{"compound": "Al2NiRu4Ti", "space_group": "#166", "system": "neutral missing Ru atom (14-fold site), supercell size: 32 atoms", "method": "DFT-r2SCAN", "mean density of states in a window of roughly ±0.4 eV centred on EF [states/eV per atom]": 0.649}
{"compound": "La6SiP2S3", "space_group": "#12", "system": "neutral native Si interstitial, supercell size: 36 atoms", "method": "DFT-PBEsol", "remark": "doubtful: it relaxed to a cell whose proportions differ from the given one's by over 8%", "mean density of states in a window of roughly ±0.4 eV centred on EF [states/eV per atom]": 0.388}
{"compound": "AlInCu2Pt2Ti2", "space_group": "#115", "system": "substitutional W on the Ti site (14-fold site), on 1 of 8 sublattice sites", "method": "DFT-r2SCAN", "mean density of states in a window of roughly ±0.4 eV centred on EF [states/eV per atom]": 0.352}
{"compound": "V2WTaSe8", "space_group": "#44", "method": "r2SCAN+D3(BJ)-ATM", "mean density of states in a window of roughly ±0.4 eV centred on EF [states/eV per atom]": 0.333, "degree of spin polarisation around EF [%]": 0.31, "maximum site-projected spin moment [Bohr magnetons]": 1.122}
{"compound": "MgRh2Si", "space_group": "Fm-3m", "method": "r2SCAN+D3(BJ)-ATM+SOC", "remark": "doubtful", "mean density of states in a window of roughly ±0.4 eV centred on EF [states/eV per atom]": 0.333}
{"compound": "Pd3TiSr2As4", "space_group": "#115", "system": "neutral Sr on the Ti site, supercell size: 40 atoms", "method": "HSEsol", "mean density of states in a window of roughly ±0.4 eV centred on EF [states/eV per atom]": 0.234}
{"compound": "Ag4La3Ba", "space_group": "#123", "system": "substitutional Mg on the Ag site, on 1 of 16 sublattice sites", "method": "HSE12s", "mean density of states in a window of roughly ±0.4 eV centred on EF [states/eV per atom]": 0.796}
{"compound": "YGeBi", "space_group": "#63", "method": "DFT-r2SCAN", "remark": "doubtful", "mean density of states in a window of roughly ±0.4 eV centred on EF [states/eV per atom]": 0.331}
{"compound": "GaMnVC", "space_group": "#164", "system": "substitutional Ti on the Mn site, on 1 of 8 sublattice sites", "method": "DFT-r2SCAN", "mean density of states in a window of roughly ±0.4 eV centred on EF [states/eV per atom]": 0.457, "degree of spin polarisation around EF [%]": -3.51, "total spin magnetic moment of the cell [Bohr magnetons]": 18.81, "maximum site-projected spin moment [Bohr magnetons]": 2.806}
{"compound": "AlTi2C", "space_group": "#160", "system": "substitutional vanadium on the Ti site (site 1 of 2), on 1 of 14 sublattice sites", "method": "DFT-PBEsol", "mean density of states in a window of roughly ±0.4 eV centred on EF [states/eV per atom]": 0.441}
{"compound": "Al8Zr3Y", "space_group": "#160", "system": "substitutional Na on the Zr site (next to 12 Al and 4 Zr), on 1 of 12 sublattice sites", "method": "DFT-PBEsol", "mean density of states in a window of roughly ±0.4 eV centred on EF [states/eV per atom]": 0.427}
{"compound": "Ga4AsPSb2", "space_group": "#2", "method": "vdW-DF2", "mean density of states in a window of roughly ±0.4 eV centred on EF [states/eV per atom]": 0.435}